compound  symmetry  functional  result
V2NAs  P63/mmc  PBEsol  second-order elastic constant C33 368.9 GPa; second-order elastic constant C44 124.6 GPa; Poisson's ratio (Voigt–Reuss–Hill average) 0.299; longitudinal sound speed in the polycrystalline material 7.212 km s⁻¹; shear sound speed (polycrystalline) 3.861 km s⁻¹; Debye temperature from elastic constants 571.1 K
Cu2SiTe4  I-42m  PBEsol  second-order elastic constant C33 54.49 GPa; second-order elastic constant C44 12.89 GPa; Poisson's ratio (Voigt–Reuss–Hill average) 0.381
Ni3AuZn2  P4/mmm  PBEsol  second-order elastic constant C33 189.2 GPa; second-order elastic constant C44 115.8 GPa; Poisson's ratio (Voigt–Reuss–Hill average) 0.376; longitudinal sound speed in the polycrystalline material 4.643 km s⁻¹; shear sound speed (polycrystalline) 2.071 km s⁻¹; Debye temperature from elastic constants 302.2 K
ScPd7As2  I4/mmm  PBEsol  second-order elastic constant C33 206.2 GPa; second-order elastic constant C44 68.31 GPa; Poisson's ratio (Voigt–Reuss–Hill average) 0.365; longitudinal sound speed in the polycrystalline material 4.840 km s⁻¹; shear sound speed (polycrystalline) 2.229 km s⁻¹; Debye temperature from elastic constants 297.1 K
TaVCrC2  R3m  r2SCAN  second-order elastic constant C33 443.3 GPa; second-order elastic constant C44 108.1 GPa; Poisson's ratio (Voigt–Reuss–Hill average) 0.290; longitudinal sound speed in the polycrystalline material 6.811 km s⁻¹; shear sound speed (polycrystalline) 3.707 km s⁻¹; Debye temperature from elastic constants 559.6 K
Cu2CrS4  I-42m  rVV10  second-order elastic constant C33 35.21 GPa; second-order elastic constant C44 11.35 GPa; Poisson's ratio (Voigt–Reuss–Hill average) 0.262
Zr3MoAl2N2  P3m1  PBEsol  second-order elastic constant C33 274.7 GPa; second-order elastic constant C44 123.0 GPa; Poisson's ratio (Voigt–Reuss–Hill average) 0.233; longitudinal sound speed in the polycrystalline material 6.950 km s⁻¹; shear sound speed (polycrystalline) 4.099 km s⁻¹; Debye temperature from elastic constants 545.4 K
CaTi2Ir2  I4/mmm  PBEsol  second-order elastic constant C33 220.9 GPa; second-order elastic constant C44 37.73 GPa; Poisson's ratio (Voigt–Reuss–Hill average) 0.381; longitudinal sound speed in the polycrystalline material 4.523 km s⁻¹; shear sound speed (polycrystalline) 1.985 km s⁻¹; Debye temperature from elastic constants 250.1 K
Ca4GaP  P4/mmm  LDA  second-order elastic constant C33 83.77 GPa; second-order elastic constant C44 15.56 GPa; Poisson's ratio (Voigt–Reuss–Hill average) 0.275
TiRh3In2  P4/mmm  r2SCAN  second-order elastic constant C33 209.9 GPa; second-order elastic constant C44 80.91 GPa; Poisson's ratio (Voigt–Reuss–Hill average) 0.338; longitudinal sound speed in the polycrystalline material 5.088 km s⁻¹; shear sound speed (polycrystalline) 2.517 km s⁻¹; Debye temperature from elastic constants 334.1 K
Ti3TaSn2  P-3m1  PBEsol  second-order elastic constant C33 244.4 GPa; second-order elastic constant C44 53.35 GPa; Poisson's ratio (Voigt–Reuss–Hill average) 0.323; longitudinal sound speed in the polycrystalline material 4.919 km s⁻¹; shear sound speed (polycrystalline) 2.518 km s⁻¹; Debye temperature from elastic constants 322.3 K
Nb2W2Mo3C7  P3m1  PBEsol  second-order elastic constant C33 867.0 GPa; second-order elastic constant C44 214.2 GPa; Poisson's ratio (Voigt–Reuss–Hill average) 0.247
Hf6CoZn2  P-62m  PBEsol  second-order elastic constant C33 180.2 GPa; second-order elastic constant C44 41.91 GPa; Poisson's ratio (Voigt–Reuss–Hill average) 0.333
Fe7Co  P-6m2  PBEsol  second-order elastic constant C33 655.4 GPa; second-order elastic constant C44 172.8 GPa; Poisson's ratio (Voigt–Reuss–Hill average) 0.247; longitudinal sound speed in the polycrystalline material 7.819 km s⁻¹; shear sound speed (polycrystalline) 4.532 km s⁻¹; Debye temperature from elastic constants 699.3 K
Cs3RbK2Sb2  P3m1  r2SCAN  second-order elastic constant C33 21.27 GPa; second-order elastic constant C44 4.75 GPa; Poisson's ratio (Voigt–Reuss–Hill average) 0.269; longitudinal sound speed in the polycrystalline material 2.407 km s⁻¹; shear sound speed (polycrystalline) 1.354 km s⁻¹; Debye temperature from elastic constants 121.7 K
Cs2TlVSe4  I-42m  PBEsol  second-order elastic constant C33 55.14 GPa; second-order elastic constant C44 0.62 GPa; Poisson's ratio (Voigt–Reuss–Hill average) 0.384
dicobalt triselenide  R-3c  r2SCAN  second-order elastic constant C33 161.2 GPa; second-order elastic constant C44 86.57 GPa; Poisson's ratio (Voigt–Reuss–Hill average) 0.251; longitudinal sound speed in the polycrystalline material 5.458 km s⁻¹; shear sound speed (polycrystalline) 3.146 km s⁻¹; Debye temperature from elastic constants 408.4 K
TiNi4  I4/m  r2SCAN  second-order elastic constant C33 266.4 GPa; second-order elastic constant C44 111.6 GPa; Poisson's ratio (Voigt–Reuss–Hill average) 0.344; longitudinal sound speed in the polycrystalline material 6.086 km s⁻¹; shear sound speed (polycrystalline) 2.965 km s⁻¹; Debye temperature from elastic constants 442.1 K
Zr4TiIn5  P4/mmm  PBEsol  second-order elastic constant C33 147.2 GPa; second-order elastic constant C44 87.18 GPa; Poisson's ratio (Voigt–Reuss–Hill average) 0.282; longitudinal sound speed in the polycrystalline material 4.720 km s⁻¹; shear sound speed (polycrystalline) 2.601 km s⁻¹; Debye temperature from elastic constants 314.4 K
W2Rh9Zn  P4/mmm  PBEsol  second-order elastic constant C33 403.7 GPa; second-order elastic constant C44 174.6 GPa; Poisson's ratio (Voigt–Reuss–Hill average) 0.273
InAl3N2P2  P3m1  PBEsol  second-order elastic constant C33 237.4 GPa; second-order elastic constant C44 39.96 GPa; Poisson's ratio (Voigt–Reuss–Hill average) 0.311; calculated Vickers hardness (empirical relation) 6.944 GPa; longitudinal sound speed in the polycrystalline material 6.729 km s⁻¹; shear sound speed (polycrystalline) 3.524 km s⁻¹
NbAl  P4/nmm  r2SCAN  second-order elastic constant C33 262.7 GPa; second-order elastic constant C44 59.38 GPa; Poisson's ratio (Voigt–Reuss–Hill average) 0.309; longitudinal sound speed in the polycrystalline material 6.041 km s⁻¹; shear sound speed (polycrystalline) 3.176 km s⁻¹; Debye temperature from elastic constants 408.9 K
Co4ZnGa3  P4/mmm  r2SCAN  second-order elastic constant C33 292.2 GPa; second-order elastic constant C44 132.0 GPa; Poisson's ratio (Voigt–Reuss–Hill average) 0.278; longitudinal sound speed in the polycrystalline material 6.021 km s⁻¹; shear sound speed (polycrystalline) 3.340 km s⁻¹; Debye temperature from elastic constants 491.2 K
ScRu2Ge2  I4/mmm  HSE06  second-order elastic constant C33 249.0 GPa; second-order elastic constant C44 33.30 GPa; Poisson's ratio (Voigt–Reuss–Hill average) 0.349